Calculated properties

monoclinic La3Al4Ge4 in No. 12 / DFT (r2SCAN) / DOS(E_F): 0.31 per eV per atom
Hf2Fe in Fd-3m / DFT (r2SCAN) / magnetic moment: 0.00 μ_B/atom
tetragonal Ba2PdGa3Al4 in No. 115 / DFT (r2SCAN) / imaginary part of the dielectric constant due to interband transitions at 3 eV: 17 / imaginary part of the dielectric constant due to interband transitions at 5 eV: 6.1
tetragonal BaMg2In in No. 129 / DFT (r2SCAN) / unscreened Drude ħω_p: 3.34 eV / smallest principal value of unscreened ħω_p: 2.39 eV / lowest volume plasmon energy E_p: 9.72 eV / plasmonic figure of merit −ε′/ε″ at 633 nm: 0.57 / fraction of incident sunlight absorbed by an opaque specimen: 38 % / luminous transmittance of a 10 nm thick film: 30 %
monoclinic Zn2As2O7 in No. 15 / DFT (r2SCAN) / ⟨q_Bader⟩(Zn): 1.45 e / ⟨q_Bader⟩(As): 2.87 e / ⟨q_Bader⟩(O): -1.23 e
monoclinic Cs3ScNp2Te6 in No. 12 / hybrid DFT (HSE06) / theoretical band-gap energy: 1.30 eV
orthorhombic Rb2EuBr5 in No. 62 / r²SCAN+rVV10 / shortest Eu–Br bond length: 2.88 Å / shortest Rb–Br bond length: 3.38 Å
ScPu2Br6 in C2/m / r²SCAN+rVV10 / average volume of scandium atoms by Bader partitioning: 11.8 Å3 / average volume of plutonium atoms by Bader partitioning: 23.8 Å3 / average volume of bromine atoms by Bader partitioning: 35.3 Å3